Calculated properties

DFT-LDA predicts that CrWB2 (Amm2, orthorhombic) (+2.4% biaxial strain in the (100) plane) has an a-axis lattice constant of 2.928 Å, a b-axis length of 3.102 Å, a lattice parameter c of 8.306 Å, a D_calc of 11.34 g/cm^3, a mean nearest-neighbour distance of 2.012 Å and a minimum first-shell distance around B of 1.781 Å.